With HSE12, we obtain for ordered In₀.₈Ga₀.₂As₀.₈Sb₀.₂ [R3m, rhombohedral] a calculated electronic band gap of 0.56 eV.
With HSE, we obtain for Li₂SiS₃ [Cc, monoclinic] an elastic Debye temperature θ_D of 380.9 K.